When a surface Ti atom (bonded to 5 N, and to F of the adsorbate; 0.1 Å below the adsorbate-free surface's top heavy atom; one of 2 alike) beside intact adsorbed CF2 on clean TiN(100) slab (coverage 0.86 per nm²) is calculated with r2SCAN+rVV10, the smallest bond length d(Ti–N) is 2.01 angstrom, the max. Ti-N bond distance is 2.24 angstrom and the titanium–fluorine bond distance to the adsorbate is 2.41 angstrom.